DFT results

With PBE, we obtain for Si-site Ge (site 4 of 4) in ordered W0.75Mo0.25Si2 in P2/m (1 in 16) a N(E) within ~0.4 eV of EF of 0.139 states/eV per atom.

With PBEsol, we obtain for the (100) surface of Li3Cl2I in I4/mmm (3.9 Å film) a mean nearest-neighbour distance of 2.446 angstrom, a film thickness t from the outermost nuclear positions of 3.168 angstrom and a separation of the closest pair of atoms of 2.337 angstrom.

With BLYP, we obtain for the (001) facet of LaAsO3 in P21/m (12.1 Å film) an electron affinity of 1.94 eV.

Calculations on the (110) facet of intermetallic Fe5CoNi4 in P2/m (4.3 Å film) with PBEsol yield a N(E) within ~0.2 eV of EF of 1.087 states/eV per atom, a spin polarization near the Fermi level of -68.42 % and a max. atomic spin moment ms of 2.840 Bohr magnetons.